Calculated properties

At the PBEsol level, AcThBiTe [P4/mmm] shows a volume of 34.4 Å³ per atom.
At the r2SCAN level, KPt5(CN)11 [P1] shows a density of 4.18 g/cm³, an energy above competing phases of 178 meV/atom and a cohesive energy of 5.80 eV/atom.
At the Boltzmann equation in PET-OMat (on a structure that the potential relaxed and DFT didn't) level, monoclinic SrNiCo2O6 [C2/m, No. 12] (temperature: 300) shows a mean lattice thermal conductivity at 300 K by the Boltzmann equation in a learned potential of 7.40 W/(m K), a lattice thermal conductivity in its best direction at 300 K by the Boltzmann equation in a learned potential of 9.50 W/(m K), a lattice thermal conductivity in its worst direction at 300 K by the Boltzmann equation in a learned potential of 4.00 W/(m K), a ratio of the best direction's lattice thermal conductivity to the worst's at 300 K by the Boltzmann equation in a learned potential of 2.37, a mean lattice thermal conductivity with one isotope of each element at 300 K by the Boltzmann equation in a learned potential of 7.50 W/(m K) and a mean width of the phonons, as a share of their frequency, at 300 K by the Boltzmann equation in a learned potential of 1.7 %.
At the r²SCAN+rVV10 level, orthorhombic SnI2 [Pnma, No. 62] shows an electron effective mass of 0.45 electron masses.
At the a calculation of effective masses (r²SCAN on HSE06's structure, without spin-orbit coupling) level, rosiaite-type SrSb2O6 shows a hole mass in the lightest direction of 3.17 mₑ, a hole mass in the heaviest direction of 8.01 mₑ, a holes' distance to the next band at their edge of 0.42 eV, an electrons' least distance to the next band, among the states near their edge of 2.97 eV and a holes' least distance to the next band, among the states near their edge of 0.10 eV.
According to r²SCAN, of the electrons alone, at long wavelengths, orthorhombic Cs2AuP [Cmcm, No. 63] has a birefringence of 0.570 and a refractive index of 2.548.
According to r2SCAN, tetragonal Pt2CdGa [P4/mmm, No. 123] has a width of the hyperbolic range of photon energy of 0.00 eV, a chroma C* of 3, a lightness L* of 76, a redness a* of 2, a yellowness b* of 3 and a least plasma energy over polarisations of 5.90 eV.
At the PBEsol, for the best-conducting or the mean polarisation level, tetragonal KNb3O7 [I-4m2, No. 119] (wavelength: 633, thickness: 200) shows an energy of the lowest plasmon for the best-conducting or the mean polarisation of 1.91 eV.
According to r2SCAN, rhombohedral KLuSe2 [R-3m, No. 166] has a density of 5.54 g/cm³, an energy above competing phases of -166 meV/atom and a cohesive energy of 4.54 eV/atom.
According to r²SCAN, of the electrons alone, monoclinic LuBi2S4Cl [C2/m, No. 12] has a birefringence of 0.267 and a refractive index of 2.872.
At the r²SCAN+rVV10 level, orthorhombic K3Au2Hg [Cmcm, No. 63] shows a density of 6.00 g/cm³, an energy above competing phases of -4 meV/atom, a cohesive energy of 2.13 eV/atom and a states at Fermi level of 0.29 per eV per atom.
At the r²SCAN, from the Fermi surface level, hexagonal In4NbMoS4 [P-6m2, No. 187] shows a mean plasma frequency of 5.55 eV.